At the r²SCAN+U level, monoclinic Cu2Ge3O8 (C2/m, monoclinic) (remark: without scattering by spins) shows a κ_L along a at 300 K (BTE, r2SCAN+U) of 9.51 W/(m·K), a lattice thermal conductivity along the b axis at 300 K (BTE, r2SCAN+U) of 12.02 W/(m·K), a κ_L along c at 300 K (r2SCAN+U, phonon BTE) of 12.27 W/(m·K), a maximum directional κ_L at 300 K from the r2SCAN+U phonon Boltzmann transport equation of 12.35 W/(m·K) and a directionally averaged isotopically pure lattice thermal conductivity κ_lat at 300 K from the Boltzmann transport equation with r²SCAN+U of 11.43 W/(m·K).

According to HSE06, 6H-GaP (P63mc) has a calculated E_g (direct) of 2.38 eV. Experimentally, GaP (F-43m) has a smallest direct gap of 2.88 eV (0 K, optical absorption).

At the r²SCAN level, LiAg3 (P63/mmc) shows a bulk modulus B_0 of 75 GPa.

At the r²SCAN level, the (10-10) face of hexagonal Tl3BSe3 (P6_3/m, hexagonal) shows a surface energy σ of 0.03 J m-2.

According to r²SCAN, the (001) face of tetragonal Ca4Tb2Pb2CO (P4/mmm, tetragonal) has a surface energy σ of 0.92 J m-2.

At the r²SCAN level, rutile IrO2 shows a formation energy of -0.96 eV per atom. In the lab, IrO2 (P42/mnm) shows a formation enthalpy of -241.5 kJ/mol, or -0.8343 eV/atom (298 K).

At the r²SCAN level, rock-salt CaS (Fm-3m) shows a mass per unit volume of 2.60 g/cc, an energy above the convex hull of competing phases of -399 meV per atom and an atomisation energy per atom of 4.98 eV per atom. Measurements on CaS (Fm-3m) find a density of 2.6 g/cm³ (cubic) and a cohesive energy of 4.85 eV per atom (rock-salt).

At the r²SCAN level, trigonal Sr3Mg2CdZn3Sb6 (P3m1, trigonal) shows a bulk modulus B_0 of 44 GPa.